Hf2Ti3N5 (space group #139), point defect S_{N} (next to 1 Hf and 5 Ti), 1 of 25 replaced by r2SCAN => lattice constant a 3.113 Å, lattice constant c 22.06 Å, mean distance from the doped site to its 6 nearest neighbours 2.406 Å, change in volume per atom 2.149 %